Computed values

amorphous In-Ga-Zn oxide (In:Ga:Zn = 5:1:3), O atom (bonded to 2 In and 1 Ga at 1.87 to 2.14 Å), defect-free, quenched sample 6 | r2SCAN (remark: such values missed their lab check; a learned potential made the glass) | ¹⁷O quadrupole coupling constant (C_Q): 2.92 MHz | electric-field-gradient (EFG) asymmetry η: 0.47
non-crystalline In-Zn oxide of metal composition In:Zn = 1:1, O atom (bonded to 2 In and 2 Zn at 1.98 to 2.27 Å), melt-quench model no. 6, without defects | r2SCAN (remark: such values missed their lab check; a learned potential made the glass) | ¹⁷O quadrupole coupling constant (C_Q): -1.93 MHz | electric-field-gradient (EFG) asymmetry η: 0.64
non-crystalline Ga-Zn oxide of metal composition Ga:Zn = 5:1, O atom (bonded to 2 Ga and 1 Zn at 1.80 to 2.11 Å), melt-quench model no. 7, without defects | r2SCAN (remark: such values missed their lab check; a learned potential made the glass) | ¹⁷O quadrupole coupling constant (C_Q): 4.62 MHz | electric-field-gradient (EFG) asymmetry η: 0.55
non-crystalline In-Zn oxide of metal composition In:Zn = 1:2, O atom (bonded to 3 In and 1 Zn at 1.94 to 2.47 Å), melt-quench model no. 7, without defects | r2SCAN (remark: such values missed their lab check; a learned potential made the glass) | ¹⁷O quadrupole coupling constant (C_Q): 2.83 MHz | electric-field-gradient (EFG) asymmetry η: 0.19
amorphous oxide with a metal composition of In:Ga:Zn = 3:1:1, O atom (bonded to 3 In and 1 Zn; 3.96 Å from the defect) at an O vacancy with one H 3.9 Å away (charge +1; as H on metal; the missing O was bonded to 1 In and 3 Zn; the metals nearest to the vacant site are Zn at 2.0 Å, Zn at 2.1 Å, Zn at 2.4 Å, In at 2.5 Å and In at 3.0 Å) | LAK on r2SCAN geometries (remark: such values missed their lab check; a learned potential made the glass) | ¹⁷O quadrupole coupling constant (C_Q): -2.12 MHz
non-crystalline In-Zn oxide of metal composition In:Zn = 2:1, O atom (bonded to 3 In; to 3 In and 1 Zn without the defect; 3.40 Å from the defect) at interstitial H (charge +1; as a hydroxyl; nearest metals In at 2.6 Å, Zn at 2.6 Å, In at 2.7 Å, In at 2.7 Å and In at 3.0 Å) | LAK on r2SCAN geometries (remark: such values missed their lab check; a learned potential made the glass; includes a lasting rearrangement of the glass) | ¹⁷O quadrupole coupling constant (C_Q): 2.86 MHz
non-crystalline In-Zn oxide of metal composition In:Zn = 1:3, O atom (bonded to 2 In and 2 Zn; 3.28 Å from the defect) at an O vacancy holding two H (charge 0; as two H on metals; the missing O was bonded to 3 In and 1 Zn; nearest metals In at 1.7 Å, Zn at 2.3 Å, In at 2.4 Å, In at 2.7 Å and In at 3.6 Å) | HSE06 on r2SCAN geometries (remark: such values missed their lab check; a learned potential made the glass) | ¹⁷O quadrupole coupling constant (C_Q): 2.37 MHz
amorphous In-Ga-Zn oxide (In:Ga:Zn = 1:3:6), O atom (bonded to 1 In and 4 Zn at 1.96 to 2.60 Å), defect-free, quenched sample 5 | r2SCAN (remark: such values missed their lab check; a learned potential made the glass) | ¹⁷O quadrupole coupling constant (C_Q): 1.35 MHz | electric-field-gradient (EFG) asymmetry η: 0.67
non-crystalline Ga-Zn oxide of metal composition Ga:Zn = 2:1, O atom (bonded to 4 Ga at 1.85 to 2.25 Å), melt-quench model no. 4, without defects | HSE06 on r2SCAN geometries (remark: such values missed their lab check; a learned potential made the glass; the sign means little, as η is near 1) | ¹⁷O quadrupole coupling constant (C_Q): -2.47 MHz
amorphous In-Ga oxide (In:Ga = 1:1), O atom (bonded to 3 Ga at 1.86 to 1.99 Å), defect-free, quenched sample 8 | HSE06 on r2SCAN geometries (remark: such values missed their lab check; a learned potential made the glass) | ¹⁷O quadrupole coupling constant (C_Q): 5.95 MHz
amorphous oxide with a metal composition of In:Ga:Zn = 2:1:1, O atom (bonded to 3 In; to 4 In without the defect; 2.80 Å from the defect) at an O vacancy (charge +2; the missing O was bonded to 2 In and 1 Ga; nearest metals In at 2.0 Å, In at 2.3 Å, Ga at 2.5 Å, In at 3.1 Å and In at 3.4 Å) | HSE06 on r2SCAN geometries (remark: such values missed their lab check; a learned potential made the glass; includes a lasting rearrangement of the glass) | ¹⁷O quadrupole coupling constant (C_Q): 4.25 MHz
non-crystalline In-Ga oxide of metal composition In:Ga = 1:5, O atom (bonded to 3 Ga; 3.64 Å from the defect) at an O vacancy with one H 4.1 Å away (charge +1; as H on metal; the missing O was bonded to 3 Ga; the metals nearest to the vacant site are Ga at 2.2 Å, Ga at 2.6 Å, Ga at 2.9 Å, Ga at 3.1 Å and Ga at 3.1 Å) | LAK on r2SCAN geometries (remark: such values missed their lab check; a learned potential made the glass) | ¹⁷O quadrupole coupling constant (C_Q): 5.42 MHz
non-crystalline In-Ga oxide of metal composition In:Ga = 1:2, O atom (bonded to 1 In and 2 Ga; 3.42 Å from the defect) at an O vacancy (charge 0; the missing O was bonded to 1 In and 2 Ga; nearest metals In at 1.6 Å, Ga at 1.7 Å, Ga at 2.4 Å, Ga at 3.2 Å and Ga at 3.7 Å) | LAK on r2SCAN geometries (remark: such values missed their lab check; a learned potential made the glass) | ¹⁷O quadrupole coupling constant (C_Q): 4.28 MHz
amorphous oxide with a metal composition of In:Ga:Zn = 1:4:1, O atom (bonded to 1 In and 2 Ga; 2.73 Å from the defect) at an O vacancy holding one H (charge +1; as H on metal; the missing O was bonded to 3 Ga; nearest metals Ga at 1.8 Å, Ga at 2.0 Å, Ga at 2.5 Å, Ga at 3.4 Å and In at 3.6 Å) | LAK on r2SCAN geometries (remark: such values missed their lab check; a learned potential made the glass) | ¹⁷O quadrupole coupling constant (C_Q): 3.98 MHz
non-crystalline In-Ga oxide of metal composition In:Ga = 3:1, O atom (neighbours In at 2.06 Å (which has 5 O), In at 2.09 Å (4 O), In at 2.14 Å (6 O); 3.53 Å from the defect) at an O vacancy (charge +2; the missing O was bonded to 3 In; nearest metals In at 2.5 Å, In at 2.6 Å, In at 2.9 Å, Ga at 3.1 Å and In at 3.2 Å) | LAK on r2SCAN geometries (remark: such values missed their lab check; a learned potential made the glass; includes a lasting rearrangement of the glass) | ¹⁷O quadrupole coupling constant (C_Q): 5.06 MHz | electric-field-gradient (EFG) asymmetry η: 0.47
amorphous Ga2O3, O atom (bonded to 3 Ga at 1.87 to 1.93 Å) (the 3rd highest in coupling of 3 such), defect-free, quenched sample 8 | HSE06 on r2SCAN geometries (remark: such values missed their lab check; a learned potential made the glass) | ¹⁷O quadrupole coupling constant (C_Q): 2.56 MHz
non-crystalline In-Zn oxide of metal composition In:Zn = 1:5, O atom (bonded to 4 Zn; 2.97 Å from the defect) at an O vacancy holding one H (charge -1; as H on metal; the missing O was bonded to 1 In and 3 Zn; nearest metals Zn at 1.8 Å, Zn at 2.0 Å, Zn at 2.2 Å, In at 2.7 Å and Zn at 3.0 Å) | LAK on r2SCAN geometries (remark: such values missed their lab check; a learned potential made the glass; it may ionize in a larger cell; metals trap two of the electrons, and in HSE06 such forms are almost never as stable as charge +1; includes a lasting rearrangement of the glass) | ¹⁷O quadrupole coupling constant (C_Q): 3.08 MHz
a-InGaZnO$_4$ (cooling rate 3 K/ps), O atom (neighbours In at 2.03 Å (which has 5 O), In at 2.13 Å (5 O), In at 2.20 Å (6 O); 2.76 Å from the defect) at an O vacancy (charge +2; the missing O was bonded to 1 In and 1 Ga; nearest metals In at 2.3 Å, Zn at 2.9 Å, Ga at 3.1 Å, In at 3.2 Å and In at 3.3 Å) | r2SCAN (remark: such values missed their lab check; a learned potential made the glass; includes a lasting rearrangement of the glass) | ¹⁷O quadrupole coupling constant (C_Q): 4.68 MHz | electric-field-gradient (EFG) asymmetry η: 0.63
amorphous In-Ga-Zn oxide (In:Ga:Zn = 2:3:1), O atom (bonded to 2 In and 2 Ga at 1.82 to 2.59 Å), defect-free, quenched sample 8 | r2SCAN (remark: such values missed their lab check; a learned potential made the glass) | ¹⁷O quadrupole coupling constant (C_Q): -4.15 MHz | electric-field-gradient (EFG) asymmetry η: 0.53
amorphous oxide with a metal composition of In:Ga:Zn = 1:1:2, O atom (bonded to 2 In and 2 Zn; 2.04 Å from the defect) at an O vacancy with one H 4.3 Å away (charge -1; as H on metal; the missing O was bonded to 2 In and 2 Zn; the metals nearest to the vacant site are In at 1.7 Å, Zn at 1.9 Å, Zn at 2.0 Å, Zn at 2.6 Å and Zn at 3.3 Å) | HSE06 on r2SCAN geometries (remark: such values missed their lab check; a learned potential made the glass; it may ionize in a larger cell; metals trap two of the electrons, and in HSE06 such forms are almost never as stable as charge +1; includes a lasting rearrangement of the glass) | ¹⁷O quadrupole coupling constant (C_Q): 1.77 MHz
amorphous Ga-Zn oxide (Ga:Zn = 1:5), O atom (bonded to 4 Zn at 1.93 to 2.01 Å), defect-free, quenched sample 3 | HSE06 on r2SCAN geometries (remark: such values missed their lab check; a learned potential made the glass) | ¹⁷O quadrupole coupling constant (C_Q): 2.73 MHz
non-crystalline Ga-Zn oxide of metal composition Ga:Zn = 1:2, O atom (bonded to 1 Ga and 3 Zn; 2.83 Å from the defect) at an O vacancy holding one H (charge -1; as H on metal; the missing O was bonded to 1 Ga and 2 Zn; nearest metals Zn at 1.4 Å, Ga at 1.6 Å, Zn at 2.3 Å, Zn at 3.2 Å and Zn at 3.3 Å) | LAK on r2SCAN geometries (remark: such values missed their lab check; a learned potential made the glass; metals trap two of the electrons, and in HSE06 such forms are almost never as stable as charge +1) | ¹⁷O quadrupole coupling constant (C_Q): -2.42 MHz
non-crystalline Ga-Zn oxide of metal composition Ga:Zn = 1:1, O atom (bonded to 1 Ga and 3 Zn at 1.88 to 2.12 Å), melt-quench model no. 7, without defects | HSE06 on r2SCAN geometries (remark: such values missed their lab check; a learned potential made the glass) | ¹⁷O quadrupole coupling constant (C_Q): 1.74 MHz
amorphous In-Ga-Zn oxide (In:Ga:Zn = 5:1:6), O atom (bonded to 4 Zn; 2.90 Å from the defect) at an O vacancy with one H 2.1 Å away (charge -1; as H on metal; the missing O was bonded to 2 In and 2 Zn; the metals nearest to the vacant site are In at 1.4 Å, Zn at 2.2 Å, Zn at 2.6 Å, Zn at 2.7 Å and In at 2.7 Å) | LAK on r2SCAN geometries (remark: such values missed their lab check; a learned potential made the glass; the structure isn't a minimum in HSE06; it may ionize in a larger cell; metals trap two of the electrons, and in HSE06 such forms are almost never as stable as charge +1) | ¹⁷O quadrupole coupling constant (C_Q): 3.27 MHz